Formula & Symmetry & Functional & Result \\
\hline
Rh4CuGa3 & R-3m & DFT (r2SCAN) & Ga 4p orbital occupancy per atom 2.1; occupied Ga 4p band centre relative to E_F -4.20 eV \\
Zr5BBi3 & P6_3/mcm & DFT (r2SCAN) & Bi 6p orbital occupancy per atom 3.5; occupied Bi 6p band centre relative to E_F -3.87 eV \\
KLiSb2Se4 & Cmcm & r2SCAN+rVV10 & K 3p orbital occupancy per atom 6.0; centre of gravity of the occupied K 3p states with respect to the top of the valence band -13.92 eV; Sb 5s orbital occupancy per atom 1.9; centre of gravity of the occupied Sb 5s states with respect to the top of the valence band -8.59 eV; Sb 5p orbital occupancy per atom 2.4; Se 4p orbital occupancy per atom 4.7 \\
NdFe2Ge2 & I4/mmm & DFT (r2SCAN) & Nd 5d orbital occupancy per atom 2.3; occupied Nd 5d band centre relative to E_F -2.56 eV; Fe 3d orbital occupancy per atom 6.7; occupied Fe 3d band centre relative to E_F -2.70 eV; Ge 4s orbital occupancy per atom 1.4; occupied Ge 4s band centre relative to E_F -9.13 eV \\
Y2Mo2Si2C & C2/m & DFT (r2SCAN) & Y 4d orbital occupancy per atom 2.0; Mo 4d orbital occupancy per atom 5.3; occupied Mo 4d band centre relative to E_F -2.65 eV; Si 3p orbital occupancy per atom 2.9; occupied Si 3p band centre relative to E_F -3.13 eV; C 2p orbital occupancy per atom 3.2 \\
CaCu2Au4 & I4/mmm & DFT (r2SCAN) & Cu 3d orbital occupancy per atom 9.8; occupied Cu 3d band centre relative to E_F -2.41 eV; Au 5d orbital occupancy per atom 9.8; occupied Au 5d band centre relative to E_F -4.65 eV \\
CsBiZnSe3 & P21/m & r2SCAN+rVV10 & Cs 5p orbital occupancy per atom 6.0; centre of gravity of the occupied Cs 5p states with respect to the top of the valence band -8.06 eV; Bi 6s orbital occupancy per atom 2.0; centre of gravity of the occupied Bi 6s states with respect to the top of the valence band -9.82 eV; Bi 6p orbital occupancy per atom 2.3; Zn 3d orbital occupancy per atom 10 \\
ZrNiSb & P-6m2 & DFT (r2SCAN) & Zr 4d orbital occupancy per atom 3.2; occupied Zr 4d band centre relative to E_F -2.29 eV; Ni 3d orbital occupancy per atom 9.0; occupied Ni 3d band centre relative to E_F -2.00 eV; Sb 5s orbital occupancy per atom 1.5; occupied Sb 5s band centre relative to E_F -10.67 eV \\
LaCu4AsP2 & P4/nmm & DFT (r2SCAN) & As 4s orbital occupancy per atom 1.6; occupied As 4s band centre relative to E_F -11.94 eV; As 4p orbital occupancy per atom 4.3; occupied As 4p band centre relative to E_F -4.05 eV; P 3p orbital occupancy per atom 3.8; occupied P 3p band centre relative to E_F -4.65 eV \\
Y2Pt3GeSi4 & P-4m2 & DFT (r2SCAN) & Ge 4p orbital occupancy per atom 2.7; occupied Ge 4p band centre relative to E_F -5.07 eV; Si 3p orbital occupancy per atom 2.8; occupied Si 3p band centre relative to E_F -4.49 eV \\
TlGd2Cu3S5 & Cmcm & DFT (r2SCAN) & Cu 3d orbital occupancy per atom 9.7; centre of gravity of the occupied Cu 3d states with respect to the top of the valence band -1.95 eV; S 3p orbital occupancy per atom 4.8; centre of gravity of the occupied S 3p states with respect to the top of the valence band -3.33 eV \\
In6Sn2Bi & C2/c & DFT (r2SCAN) & In 5s orbital occupancy per atom 1.3; occupied In 5s band centre relative to E_F -4.81 eV; In 5p orbital occupancy per atom 1.7; occupied In 5p band centre relative to E_F -3.44 eV; Sn 5s orbital occupancy per atom 1.5; occupied Sn 5s band centre relative to E_F -6.69 eV \\
CuIrTeO6 & C2/c & r2SCAN+U & Te 5p orbital occupancy per atom 1.3; occupied Te 5p band centre relative to E_F -7.00 eV; O 2p orbital occupancy per atom 4.9; occupied O 2p band centre relative to E_F -4.40 eV \\
Fe2Ni5Ga & Fmmm & DFT (r2SCAN) & Ga 4p orbital occupancy per atom 2.8; occupied Ga 4p band centre relative to E_F -4.39 eV \\
ScRu5Al4 & P4/mmm & DFT (r2SCAN) & Sc 3d orbital occupancy per atom 1.8; occupied Sc 3d band centre relative to E_F -1.90 eV; Ru 4d orbital occupancy per atom 7.6; occupied Ru 4d band centre relative to E_F -2.00 eV; Al 3p orbital occupancy per atom 2.0; occupied Al 3p band centre relative to E_F -3.57 eV \\
TiV3Mo3 & P-1 & DFT (r2SCAN) & Ti 3d orbital occupancy per atom 2.9; occupied Ti 3d band centre relative to E_F -1.59 eV; V 3d orbital occupancy per atom 3.9; occupied V 3d band centre relative to E_F -1.48 eV; Mo 4d orbital occupancy per atom 5.4; occupied Mo 4d band centre relative to E_F -2.23 eV \\